Simulation summary

[optPBE-vdW] hexagonal InFeO3, 3 GPa (remark: not the ground state; doubtful; without LO-TO splitting): highest Γ-point phonon frequency = 664 1/cm
[HISS] Na2MoO2Se2 (C2/c, monoclinic), lattice fixed to that of Na2MoO2S2 (remark: doubtful: it relaxed to a cell whose proportions differ from the given one's by over 8%; without LO-TO splitting): highest Γ-point phonon frequency = 964 1/cm
[DFT-PBEsol] ordered ScTaSn0.75Ge0.25 (I4mm, tetragonal) (remark: without LO-TO splitting): highest Γ-point phonon frequency = 257 1/cm
[DFT (r2SCAN)] ordered In0.25Ga0.25Al0.5P (Amm2, orthorhombic) (remark: without LO-TO splitting): highest Γ-point phonon frequency = 438 1/cm
[DFT-PBEsol] Be2Cd2SeTe3 (Fmm2) (remark: without LO-TO splitting): highest Γ-point phonon frequency = 461 1/cm
[hybrid DFT (HSE06)] ZrAgAl2 (P4/mmm, tetragonal) (remark: without LO-TO splitting): highest Γ-point phonon frequency = 310 1/cm
[MACE-MPA-0 (machine-learned potential)] KNaAsH (P3m1, trigonal), lattice fixed to that of KNaPH (remark: without LO-TO splitting): highest Γ-point phonon frequency = 1814 1/cm
[DFT-PBEsol] CrB (Cmcm), +1.5% shear strain between [001] and [010] (remark: without LO-TO splitting): highest Γ-point phonon frequency = 839 1/cm
[DFT (r2SCAN)] KAgSbCl6 (C2, monoclinic), lattice fixed to that of KAgBiCl6 (remark: without LO-TO splitting): highest Γ-point phonon frequency = 262 1/cm
[DFT-PBEsol] RbLiBr2 (Immm), at 3 GPa (remark: without LO-TO splitting): highest Γ-point phonon frequency = 427 1/cm
[DFT (r2SCAN)] ilmenite-type NaMnCl3, (11-20) in-plane biaxial strain of -3% (remark: without LO-TO splitting): highest Γ-point phonon frequency = 261 1/cm
[DFT-PBEsol] PtAu5 (Cmmm), -2.4% biaxial strain in the (100) plane (remark: without LO-TO splitting): highest Γ-point phonon frequency = 172 1/cm
[PET-MAD-S 1.6 (machine-learned potential)] TiCu2Al3 (Pm, monoclinic) (remark: without LO-TO splitting): highest Γ-point phonon frequency = 408 1/cm
[DFT-PBEsol] KYF4 (P4/mmm, tetragonal) (remark: without LO-TO splitting): highest Γ-point phonon frequency = 410 1/cm
[DFT-PBEsol] alpha-WC, +1.6% [0001] uniaxial strain (remark: without LO-TO splitting): highest Γ-point phonon frequency = 606 1/cm
[DFT-PBEsol] Sr6SnO8 (Fm-3m, cubic) (remark: without LO-TO splitting): highest Γ-point phonon frequency = 487 1/cm